Simulation summary

Calculations on CrMnSb2O8 [Cmmm] (+1.5% [010]/[100] shear strain) with AM05 yield a net magnetic moment μ of 0.57 μ_B/atom. With PBEsol, we obtain for CuHf [Pm-3m] a near-E_F spin polarization of 1.24 %.